1T-SnS2, neutral tin on the sulfur site, biaxially strained by +1% in the (0001) plane, supercell of 27 atoms, tin-rich by r2SCAN+D3(BJ) (remark: doubtful: it includes the strain energy of another functional's geometry) → energy of formation 2.14 eV
NiAl2 (No. 164), (11-20) face, 7.0 Å thick film by MACE-MPA-0 (machine-learned potential) → surface energy per unit area 1.28 J m-2
K2Au3 (Immm), (100) surface, 4.8 Å film by DFT-PBE → theoretical bandgap energy 0.00 eV
ordered Sn0.5Ge0.5Se0.5Te0.5 (No. 26), nanosheet, 4-layer-thick film by DFT (LDA) (remark: doubtful) → valence band maximum below the vacuum level 4.59 eV